First-principles data

Crystal  Case  Theory  Remark  Result
an O vacancy with added S near the interface of amorphous Al2O3 on amorphous In3GaZn2O8  0.4 Å into the amorphous In3GaZn2O8 from interface 1  TASK  one site in one model; the glass itself may hold the carrier; the passivant doesn't stay bonded at the defect; includes a wider rearrangement of the stack; an unsure charge correction; the same calculation in HSE06 missed its lab check  E(+4/0) − E_V, with E_V of amorphous In3GaZn2O8 0.85 eV
V_O with 2 La replacing 2 adjacent Hf near the a-HfO2/a-In3GaZn2O8 interface  distance from interface 1 into the amorphous HfO2: 0.1 Å  r²SCAN  one site in one model; one charge is only metastable; the same calculation in HSE06 missed its lab check  E(+1/0) − E_V, with E_V of amorphous In3GaZn2O8 -0.03 eV